Computed values

the aqueous half-reaction [VOCl2(H2O)3] + H⁺ + e⁻ ⇌ [VCl2(OH)(H2O)3] was studied in PBE0-D3(BJ)/SMD//B3LYP-D4 with 12 explicit outer waters (remark: the method's mean absolute error on like measurements is 0.19 V), where its standard reduction potential vs SHE equals 0.50 V. Within transition-state theory on ωB97M-V//PBE0-D3(BJ), the gas-phase reaction Co(MeCp)(C2H4)2 + H2 → CoH(C2H4)2 + MeCpH (remark: not checked against measurements; spin-contaminated; the products need a change of spin; a lower saddle may have been missed; oxidative addition wasn't searched) is found to have a log10 of the rate per molecule in s⁻¹ under 100 Pa of the co-reactant (200 °C) of -19.1, a log10 of the rate per molecule in s⁻¹ under 100 Pa of the co-reactant (300 °C) of -14.8 and a log10 of the rate per molecule in s⁻¹ under 100 Pa of the co-reactant (400 °C) of -11.9. NH₃ adsorbed on the Ni/Si-terminated NiSi(111) surface was studied in rev-vdW-DF2 (remark: this method missed its lab check), where its adsorption energy (negative if bound) equals -1.17 eV. the gas-phase reaction Mo(MeCp)(CO)2(NO) + Si(NH2)4 → Mo(NH2)(CO)2(NO) + Si(NH2)3(cyclo[C(CH3)CHCHCHCH]) (second reactant: a molecular model of an amino group; surface modeled: silicon nitride) was studied in ωB97X-D3(BJ) (remark: another of the model's groups binds in the highest saddle, which may lie too low), where its transition-state entropy at 298 K and 1 bar (relative to the separated reactants, singlet path, step 2 of 2) equals -206.3 J/(mol K) and its zero-point contribution to the transition-state enthalpy (relative to the separated reactants, singlet path, step 2 of 2) equals 5.1 kJ/mol. a freestanding HfO₂ membrane with (111) faces and 2 cation layers, derived from the polar oIII polymorph (Pca2_1) (polar axis c, with 4 H2O taken up on each face per 45 Å² cell) was studied in r2SCAN+rVV10 (remark: not checked against measurements), where its polar displacement in the film's middle as a share of the bulk's (along the bulk's direction) equals 69 %, its polar displacement of the cations relative to the anions in the film's middle (in-plane magnitude) equals 0.211 Å and its polar displacement of the cations relative to the anions in the film's middle (toward the positive face) equals 0.048 Å. Within r2SCAN, zincblende AlN with 8.33% Lu cation substitution (stress-free, one quasi-random Al44Lu4N48 cell) (remark: not checked against measurements) is found to have an energy relative to the wurtzite phase of 59.5 meV per formula unit. A surface Ru atom (bonded to 9 Ru, and to Al and C of the adsorbate; 0.1 Å above the adsorbate-free surface's top heavy atom; one of 2 alike) beside intact adsorbed AlHMe2 on adsorbate-free Ru(0001) (coverage 0.99 per nm²) was studied in r2SCAN+rVV10 (remark: at best metastable, as a reacted form is lower), where its shortest bond length Ru-Ru equals 2.61 Å, its longest bond length Ru-Ru equals 2.86 Å, its bond length Ru-Al (to the adsorbate) equals 2.52 Å and its bond length Ru-C (to the adsorbate) equals 2.59 Å. The reaction N-H* + HfCl4 → N-HfCl3* + HCl at a full inhibitor layer of 1,2,4-triazole (bound by triazole + NH2* → C2H2N3* + NH3; 3.4 per nm²), less one molecule per cell, on a-Si₃N₄ slab terminated by NH₂ (4.3 nm⁻²) and NH (4.3 nm⁻²) (1.16 nm² cell, gas at 10 Pa) was studied in transition-state theory on ωB97M-V//r2SCAN+rVV10 (remark: not checked against measurements; an unconfirmed saddle; its edge-sharing tetrahedra may be unusually reactive; one patch of a glass that a learned potential made; the slab has a lower form; with estimated vibrations), where its log10 of the rate constant of the reaction from the adsorbed state in s⁻¹ (250 °C) equals -9.8. the gas-phase dissociation Mg(OH)(OMe) → Mg(OMe) + OH was studied in PBE0-D3(BJ)//ωB97X-D3(BJ) (remark: not checked against measurements), where its bond dissociation energy at 0 K equals 4.38 eV. Within PBEsol on r2SCAN+rVV10 geometries, an isolated slab with 5 metal-atom layers built from bulk antipolar Pbca Hf₀.₅Zr₀.₅O₂ in the (211) orientation (indexed on a 10.0 × 5.2 × 5.1 Å cell, Hf and Zr in alternate planes, with 4 H2O taken up on each face per 90 Å² cell) (remark: not checked against measurements) is found to have an energy relative to the bulk monoclinic (P21/c) phase and free H2O at 0 K of 122.3 meV per cation and an energy of the crystal that it was cut from relative to the bulk monoclinic (P21/c) phase of 40.9 meV per cation. Within HSE06-D3(BJ)//r2SCAN+rVV10, the reaction O-SiMe3* + Al2Me6 → O-Al2Me5* + SiMe4 (inhibitor's displacement; following O-H* + SiMe3(NMe2) → O-SiMe3* + HNMe2; the grafted Si is bonded to one O of the surface) on low-cristobalite SiO₂(101) with 4.9 single silanol groups per square nanometre (1.63 nm² cell) (remark: not checked against measurements) is found to have an adsorption energy before reaction (negative if bound) of -0.88 eV, a reaction energy (from the separated reactants to the separated products) of -0.41 eV, a reaction energy (from the separated reactants to the separated products, at the best site found) of -0.79 eV, a reaction energy (from the separated reactants to the adsorbed products, before desorption) of -1.00 eV and a desorption energy of the gaseous product of 0.59 eV. Zn diffusion along the Σ9 (221)[11̄0] STGB in fcc Al was studied in RPBE (remark: the same calculation in r2SCAN missed its lab check), where its segregation energy from its most stable site in bulk Al (negative if bound) equals -0.12 eV. one excess Sn atom in organosilicate low-k dielectric (SiCOH) with 1/4 of bridges as CH₂ (Fermi level at mid-gap) was studied in r2SCAN+rVV10 on r2SCAN geometries (remark: not checked against measurements; the glass is a bond-switching model; no lower charge was tried), where its most stable charge state equals 0.00 e. Within LAK on r2SCAN geometries, an O atom (bonded to 2 Ga and 1 Zn; 3.27 Å from the defect) at an O vacancy holding two H (charge 0; as two H on metals; the missing O was bonded to 2 Ga and 1 Zn; nearest metals Ga at 1.8 Å, Zn at 1.9 Å, Ga at 2.2 Å, Zn at 3.2 Å and Ga at 3.2 Å) in gallium zinc oxide (amorphous, 1 Ga per 1 Zn) (remark: such values missed their lab check; a learned potential made the glass) is found to have a quadrupole coupling C_Q of ¹⁷O of 4.54 MHz. Within RPBE//rev-vdW-DF2, CH₂CHC(O)CHCCHC* + O* → CHCHC(O)CHCCHC* + OH* on Ni(111) (remark: not checked against measurements) is found to have a reaction energy (each species adsorbed separately) of 0.34 eV. Within r2SCAN, the 48 Zn atoms in indium zinc oxide (amorphous, 1 In per 2 Zn) (defect-free, quenched sample 2) (remark: such values missed their lab check; a learned potential made the glass) is found to have a mean size of the quadrupole coupling C_Q of ⁶⁷Zn (over all) of 22.1 MHz, a mean size of the quadrupole coupling C_Q of ⁶⁷Zn (over the 39 bonded to 4 O) of 22.2 MHz and a mean size of the quadrupole coupling C_Q of ⁶⁷Zn (over the 7 bonded to 5 O) of 13.4 MHz. Within transition-state theory on rev-vdW-DF2//r2SCAN+rVV10, the reaction Hf(NMe2)4 → Hf(NMe2)3* + NMe2* (Hf(NMe2)4 = tetrakis(dimethylamido)hafnium) at a full inhibitor layer of methanethiol (bound by MeSH → CH3S* + ½ H2; 6.1 per nm²), less one molecule per cell, on clean copper (111) surface (1.48 nm² cell, gas at 10 Pa) (remark: not checked against measurements; the inhibitors move aside, over an unknown barrier; the product can fall back, so it assumes a further step that takes 1 s; with estimated vibrations) is found to have a log10 of the net rate per site in s⁻¹, ignoring competing reactions (150 °C) of -20.8, a log10 of the net rate per site in s⁻¹, ignoring competing reactions (250 °C) of -20.3 and a log10 of the net rate per site in s⁻¹, ignoring competing reactions (350 °C) of -20.0. Within PBE0-D3(BJ), the gas-phase reaction Hf(iBu)(NMe2)3 → HfH(NMe2)3 + Me2C=CH2 (remark: not checked against measurements) is found to have a reaction enthalpy at 298 K of 109.0 kJ/mol and a reaction entropy at 298 K and 1 bar of 170 J/(mol K). V_O with 2 added H near the m-HfO₂(001)/a-SiO₂ interface (0.5 Å into the monoclinic HfO2 from interface 2) was studied in HISS (remark: one site in one model; includes a wider rearrangement of the stack; a nearby site is lower; a lower state of another sort isn't counted; not checked against measurements), where its passivation reaction energy (negative if exothermic) exchanging atoms with H2 molecules (Fermi level at mid-gap of monoclinic HfO2) equals -1.56 eV. Within RPBE//r2SCAN+rVV10, the reaction O(surface) + H2S(g) → S(surface) + H2O(g) on initially bare amorphous InGaZnO4, after replacing 12.0 O per nm² by S (1.16 nm² cell) (remark: not checked against measurements; a rebuilt layer, which a real surface needn't reach; one patch of a glass that a learned potential made; the slab may be too thin) is found to have a mean reaction energy (from zero up to this coverage) of -0.75 eV and a mean reaction energy (from 7.7 per nm² up to this coverage) of -0.51 eV. the gas-phase ligand exchange WOCl4 + BH3 → WH(O)Cl3 + BH2Cl was studied in ωB97X-D3(BJ), where its reaction entropy at 298 K and 1 bar equals 32.4 J/(mol K) and its zero-point contribution to the reaction enthalpy equals 4.3 kJ/mol. Within r2SCAN, a free-standing [110] nanowire (d = 1.34 nm) of Nb (space group Im3̄m) (36 atoms per repeat, 300 K, current along the wire) (remark: not checked against measurements; magnetic here, unlike the bulk, perhaps spuriously; functionals differ widely on its moments; the k-mesh may miscount a channel) is found to have a ballistic conductance of 9.92 G₀, a ballistic conductance per cross-sectional area of 0.548 ×10¹⁵ S/m², a ratio to the bulk's ballistic conductance per area of 0.297, a ratio to the bulk's conductivity (at the same constant relaxation time) of 0.136 and a share of the ballistic conductance in the majority spin channel of 42 %. Within PBE0-D3(BJ)//ωB97X-D3(BJ), the gas-phase ion-pair formation e⁻ + Y(EtCp)3 → Y(EtCp)2⁺ (rearranged) + EtCp⁻ + e⁻ (remark: not checked against measurements) is found to have a thermochemical threshold energy at 0 K of 6.54 eV. Within ωB97M-V/SMD//B3LYP-D4, the aqueous cleavage of the In-Sb bond of In(OH)2(H2O)-SbH2 (a cluster model of InSb) by HBr (3 further explicit waters, etchant at 1 mol/L, its parts already together, direct path with no adduct) (remark: this method missed its lab check; includes the metal's uptake of water; the metal may hold too few waters) is found to have a Gibbs energy of the reactant complex relative to the separated reactants (25 °C) of -53.5 kJ/mol, a Gibbs energy of the first transition state relative to the separated reactants (H transfer, 25 °C) of 72.0 kJ/mol, a Gibbs energy of the intermediate relative to the separated reactants (with the bond whole and no new group other than water on the metal, 25 °C) of 31.5 kJ/mol, a Gibbs energy of the second transition state relative to the separated reactants (In-Br forms and In-Sb breaks, 25 °C) of 50.1 kJ/mol and a Gibbs energy of the product complex relative to the separated reactants (25 °C) of 1.3 kJ/mol.